Relaxed structures from a DFT study of the gas-phase oxidative addition Rh(CH2CHCH2)(CO)2 + Cl2 → Rh(CH2CHCH2)Cl2(CO)2

They can include metastable forms and fragments. Learned potentials proposed many of the starting structures.

A free molecule (5 C, 2 Cl, 5 H, 2 O and 1 Rh atoms, singlet), relaxed in ωB97X-D3(BJ):
15
pbc="F F F"
Rh 0.139 0.074 -0.648
C 0.448 -1.013 1.224
H 0.165 -2.023 0.917
H 1.394 -0.913 1.763
C -0.545 -0.024 1.434
H -0.277 0.847 2.045
C -1.667 0.084 0.588
H -2.266 0.996 0.624
H -2.15 -0.804 0.174
C 1.735 -0.436 -1.678
O 2.612 -0.77 -2.303
C 0.766 1.818 -0.204
O 1.123 2.869 0.013
Cl -0.647 -1.969 -1.494
Cl -0.829 1.263 -2.454

A free molecule (5 C, 2 Cl, 5 H, 2 O and 1 Rh atoms, singlet), relaxed in ωB97X-D3(BJ):
15
pbc="F F F"
Rh 0.217 0.134 -0.531
C 0.563 -0.959 1.328
H 0.249 -1.963 1.029
H 1.533 -0.87 1.823
C -0.385 0.061 1.562
H -0.049 0.943 2.116
C -1.541 0.197 0.763
H -2.105 1.13 0.845
H -2.086 -0.681 0.405
C 1.947 -0.345 -1.341
O 2.94 -0.641 -1.787
C -0.643 1.076 -2.032
O -1.161 1.609 -2.881
Cl -0.649 -1.869 -1.405
Cl 1.172 2.178 0.106
